First-principles data

Task: estimate the hybrid DFT (HSE06) result for a Ge–Mg defect pair (Ge(Si)–Mg(Si)) in α-quartz SiO2 (charge -1, spin 1/2, about C1 symmetry, nucleus: Mg with 4 O at 1.83 to 1.97 Å, part of the defect, 1.97 Å from the atom with the most spin) (remark: HSE06, which gave the structure, may spread the hole too far; the isotropic part lacks core polarization).
Answer: principal value of A(²⁵Mg) with the lowest magnitude 3.51 MHz, intermediate-magnitude principal value of the ²⁵Mg hyperfine tensor 3.67 MHz and magnesium-25 hyperfine interaction along the principal axis of strongest coupling 3.99 MHz

Task: estimate the B2GP-PLYP-D3(BJ)//ωB97X-D3(BJ) result for the gas-phase dissociative electron attachment e⁻ + Cr(C2H4)(CO)4 → Cr(C2H4)(CO)3⁻ + CO (remark: not checked against measurements; the double hybrid and the other functionals disagree; spin-contaminated).
Answer: thermodynamic energy threshold E_thr at 0 K 1.17 eV

Task: estimate the LAK on r2SCAN geometries result for a Ga atom (neighbours O at 1.89, 1.89 and 1.94 Å; nearest metal In at 2.99 Å; 1.88 Å from the defect) with the most spin in its sphere at an O vacancy holding one H (charge 0; as H on metal; the missing O was bonded to 2 In and 1 Ga; nearest metals Ga at 1.9 Å, In at 2.3 Å, Zn at 2.7 Å, In at 2.7 Å and In at 3.6 Å) in melt-quenched amorphous InGaZnO4 (quench rate 270 K/ps) (remark: a learned potential made the glass; it may ionize in a larger cell; this form is never the stable one in HSE06).
Answer: spin-up minus spin-down s-electron count in the atomic PAW sphere 0.216 electrons, α minus β p-electron population in the atom's PAW sphere 0.131 electrons and spin-up minus spin-down d occupation in the atom's PAW sphere -0.008 electrons

Q: What does rev-vdW-DF2 give for the reaction Ru(cymene)(tmm)* → Ru(cymene)* + tmm* on Ru(0001) precovered with 7.5 CO per nm² (1.59 nm² cell, cymene: p-cymene, tmm: trimethylenemethane) (remark: this method missed its lab check on clean surfaces' barriers; the path may rise further; any barrier to entering the layer is left out; only an estimate, as no saddle converged)?
A: The apparent activation energy relative to the gas-phase reactant is -0.91 eV.

Task: estimate the hybrid DFT (HSE06) result for Zr on Hf's site next to a vacancy of O in monoclinic HfO2 (P21/c) (charge +1, spin 1/2, on the O site with 3 Hf at a mean 2.08 Å, about C1 symmetry, nucleus: O with 3 Hf at 2.04 to 2.17 Å, 3.73 Å from the atom with the most spin).
Answer: smallest-magnitude principal value of the ¹⁷O hyperfine tensor -6.80 MHz, ¹⁷O principal hyperfine coupling constant (middle by magnitude) -7.15 MHz, largest-magnitude principal value of the ¹⁷O hyperfine tensor -11.8 MHz and core spin-polarisation contribution to A_iso(¹⁷O) 0.92 MHz

Task: estimate the RPBE result for GeTe (R3m) (polar rhombohedral structure, in uniaxial strain normal to (11-20), lateral lattice held) (remark: past the first instability in r2SCAN).
Answer: σ_true (tension, ε = 24%) 7.09 GPa, σ_true (tension, ε = 27%) 6.97 GPa and σ_true (tension, ε = 30%) 6.58 GPa

Q: What does DFT (r2SCAN) give for a B–Mg defect pair (B(Ga)–Mg(Ga)) in zinc blende GaAs (charge -1, Cs symmetry, local vibrational mode: the 6th highest of 6)?
A: The fractional contribution of the defect's magnesium atom to the kinetic energy of the mode is 0.72, the KE(As)/KE(mode) for As at 2.53 Å from defect Mg (higher ratio of 2 such atoms) is 0.08, the fractional contribution to the mode's kinetic energy from the smaller contributor of 2 arsenic atoms 2.53 Å from the defect's magnesium is 0.07, the normalized kinetic energy distribution (KED) weight in the mode for a neighboring As atom 2.14 Å away from the defect's B is 0.06, the normalized kinetic energy distribution (KED) weight in the mode for a neighboring As atom 2.55 Å away from the defect's Mg is 0.03 and the angular deviation from ⟨100⟩ of the motion of the magnesium atom in the defect is 8 deg.

Task: estimate the DFT (r2SCAN) result for cleavage fracture on (100) planes in CoSi (P213) (B20 type, cut across a 1.28 Å interlayer gap, Co–Si terminated on both halves) (remark: r2SCAN probably overstates the clean faces' magnetism).
Answer: rigid decohesion energy at an opening of 1.05 Å 2.898 J m-2, rigid decohesion energy at an opening of 1.4 Å 3.513 J m-2, rigid decohesion energy at an opening of 1.9 Å 3.925 J m-2, rigid decohesion energy at an opening of 2.6 Å 4.157 J m-2, rigid decohesion energy at an opening of 3.6 Å 4.277 J m-2 and unrelaxed W_sep at large separation 4.327 J m-2

Q: What does r2SCAN on HSE06 geometries give for C on N's site next to C on N's site in Si2N2O (Cmc21) (charge 0, spin 1, about C1 symmetry, nucleus: Si with 1 O at 1.63 Å, 2 N at 1.72 to 1.73 Å and 1 C at 1.80 Å, 3.55 Å from the atom with the most spin) (remark: the isotropic part lacks core polarization)?
A: The A_iso(²⁹Si) is 20.0 MHz and the ²⁹Si anisotropic hyperfine parameter b (with A∥ = a + 2b) is -0.71 MHz.

Task: estimate the LAK on r2SCAN geometries result for a Ga atom (bonded to 5 O at 1.86 to 2.00 Å) in a-In-Ga-O (cation ratio In:Ga = 1:2) (no defects, quench #3) (remark: such values missed their lab check; a learned potential made the glass).
Answer: C_Q(⁷¹Ga) 10.7 MHz

Task: estimate the BEEF-vdW on rescaled rev-vdW-DF2 geometries result for F ingress at the Si-terminated (021) face of ZrSi2 (axes c < a < b, 1.6 F atoms/nm², from its most stable site up to 2.58 Å deep to that 2.58 to 5.16 Å deep) (remark: not checked against measurements; the saddle leads to a state with a displaced host atom).
Answer: overall ΔE‡ (no ZPE correction) 0.78 eV

Task: estimate the rev-vdW-DF2 result for adsorbed SiH3N(CH3)2 on the Si-terminated tetragonal-phase MoSi2(112) slab with a preadsorbed N(CH3)2 coverage of 4.0 nm⁻² (lateral cell area: 1.24 nm²).
Answer: Bader charge on the adsorbate (net) 0.00 e, adsorption-induced work function change -0.11 eV and highest adsorbate normal-mode frequency (harmonic approximation) 3003 cm^-1

Q: What does r2SCAN+rVV10//rev-vdW-DF2 give for the reaction SiH3N(CH3)2* → N(CH3)2* + SiH3* on Si-terminated tetragonal WSi2(112) precovered with 4.8 CH3 per nm² (1.24 nm² cell) (remark: the same calculation in rev-vdW-DF2 missed its lab check on clean surfaces' barriers; the layer rearranges into a higher form than its reference, and a lower one may exist)?
A: The forward activation barrier from the adsorbed reactant is 1.09 eV and the apparent activation energy relative to the gas-phase reactant is 0.75 eV.

Task: estimate the HISS result for an O-vacancy–F complex near the interface of non-crystalline Al2O3 on SnO(001) (a-Al2O3 side of interface 1, d = 1.1 Å) (remark: one site in one model; not checked against measurements).
Answer: binding energy of F relative to a free F atom (positive if bound), charge state +1 before and after binding 7.56 eV, E_bind(F) (relative to the isolated atom, εF at the VBM of SnO, positive if exothermic) 6.96 eV, energy cost of removing the bound F as a free atom with EF at mid-gap of SnO 6.76 eV and binding energy relative to an isolated F atom with the Fermi level at the conduction band minimum of SnO (positive = bound) 6.56 eV

Q: What does BEEF-vdW on rev-vdW-DF2 geometries give for an ordered monolayer of the thiol C12H26S (R-SH → RS* + ½ H2, R = dodecyl) on bare Mo2N(001) in its β phase (packing density 5.54 molecules/nm², 1 per supercell) (remark: not checked against measurements; r2SCAN+rVV10's magnetism here may be an artefact; the uncoated surface has a lower, rebuilt form)?
A: The average reaction energy per adsorbate (uncoated surface and gas as reference, negative = favourable) is -2.25 eV.

Q: What does transition-state theory on RPBE//r2SCAN+rVV10 give for the reaction Me* + H* → CH4 (ligand's removal by adsorbed hydrogen; following CH4 → Me* + H*) on clean (110) surface of W (lateral cell area of 1.13 nm²) (remark: not checked against measurements)?
A: The base-10 logarithm of the rate constant (s⁻¹) at 100 °C, with an intermediate as the initial state is -4.8, the base-10 logarithm of the rate constant (s⁻¹) at 200 °C, with an intermediate as the initial state is -0.6, the base-10 logarithm of the rate constant (s⁻¹) at 300 °C, with an intermediate as the initial state is 2.0 and the base-10 logarithm of the rate constant (s⁻¹) at 400 °C, with an intermediate as the initial state is 3.9.